Within MACE-MPA-0 (machine-learned potential), Al₅Co₂Ir₂Ni (P1̄) (P1̄ atomic arrangement) is found to have a compression modulus of 203 GPa.
TaTi₂W₅ (P4₂/mmc) was studied in EAM (force field), where its compression modulus equals 229 GPa.
Within PET-OMat-S (machine-learned potential), C₂NbSi (R3m) is found to have a compression modulus of 184 GPa.
La₈SSeTe₄W₂ (C2/m) (keeping the La₈Sb₂Te₄SeS lattice) was studied in r2SCAN, where its compression modulus equals 49 GPa.
Ba₂FeNZn (P4/mmm) was studied in HSE06 (remark: not the ground state; doubtful), where its compression modulus equals 57 GPa.
Within HSE06, Ga₂MnS₂Se₂ (P1) is found to have a compression modulus of 39 GPa.
Within PBEsol, Mn₂OsSi (F4̄3m) is found to have a compression modulus of 272 GPa.
Within PBEsol, La4Zn2Al (R-3m) is found to have a compression modulus of 42 GPa.
C₃N₂Sc₆ (R3̄m) was studied in r2SCAN, where its compression modulus equals 124 GPa.
Within MACE-MPA-0 (machine-learned potential), As₃B₄N (P4̄3m) is found to have a compression modulus of 164 GPa.
C₄Cr₂NbTa (R3̄m) was studied in PET-OMat-S (machine-learned potential), where its compression modulus equals 232 GPa.
Within PET-OMat-S (machine-learned potential), FeLu₄Mg₃ (P4/mmm) is found to have a compression modulus of 48 GPa.
Within MACE-MPA-0 (machine-learned potential), rock-salt SnS (Fm-3m) is found to have a compression modulus of 58 GPa. In experiments on SnS (alpha), the bulk modulus is 36.6 GPa.
Within PBEsol, BiIn₄P₃ (I4̄2m) is found to have a compression modulus of 56 GPa.
Within PBEsol, As₄CdGa₂Sn (I4̄2m) is found to have a compression modulus of 62 GPa.
Co₄Nb₂Pt₃ (P3̄m1) was studied in r2SCAN (remark: doubtful: the cell is unstable against strain in DFT), where its compression modulus equals 217 GPa.
NbB4 (Immm) was studied in PET-OMat-S (machine-learned potential), where its compression modulus equals 229 GPa.
Cu₂I₆Rh (R3̄) was studied in rVV10, where its compression modulus equals 27 GPa.
Within SevenNet-l3i5 (machine-learned potential), CdLi₂S₂Se₂Si (Pc) is found to have a compression modulus of 36 GPa.
Within PET-OMat-S+D3(BJ) (machine-learned potential), Sn2Zr2S7Se (P3m1) is found to have a compression modulus of 40 GPa.
Within LDA, Fe₂Si₃Ti (Cmmm) is found to have a compression modulus of 180 GPa.
Within HSE06, Bi₂Li₂Th (P3̄m1) is found to have a compression modulus of 40 GPa.
Within MACE-MPA-0 (machine-learned potential), IrLaO₆Sb (P312) is found to have a compression modulus of 130 GPa.
Within optB88-vdW, BaBrHO (P6₃mc) (keeping the SrHOBr lattice) is found to have a compression modulus of 58 GPa.
Within r2SCAN, IrS₂Tl (P6₃/mmc) (keeping the CsIrS₂ lattice) is found to have a compression modulus of 48 GPa.
Within PET-OMAD-S (machine-learned potential), S₄SrY₂ (P2/m) is found to have a compression modulus of 50 GPa.
HgPb₃Se₄ (P4/mmm) was studied in PET-OMAD-S (machine-learned potential), where its compression modulus equals 51 GPa.
Within PET-OMat-S (machine-learned potential), CsGe₂PdRb (P6̄m2) is found to have a compression modulus of 16 GPa.
CoGe₂Ni₃Si₂ (Amm2) was studied in SevenNet-0 (machine-learned potential), where its compression modulus equals 189 GPa.
FeLaO₆PbSn (Pc) was studied in PBEsol (remark: not the ground state), where its compression modulus equals 162 GPa.
Within MACE-MPA-0 (machine-learned potential), Na2CdPbO4 (P2/m) is found to have a compression modulus of 73 GPa.
Fe₇Ni₃PdRh₃ (P4mm) was studied in PET-OMat-S (machine-learned potential), where its compression modulus equals 151 GPa.